Computed values

crystal, case, functional, average Lu-N bond distance [Å], average Lu-C bond distance [Å], min. intermol. C-H dist. [Å], closest intermolecular H···H contact [Å], closest intermolecular C···C contact [Å]
solid Lu(C11H24N3)(C5H5)2 (C11H24N3 has SMILES CC(C)[N-]C(=NC(C)(C)C)NC(C)C), "molecular crystal, space group Pbca, 8 formula units per primitive cell, hypothetical packing copied from the Yb analogue", rev-vdW-DF2, 2.240, 2.612, 2.69, 2.13, 3.48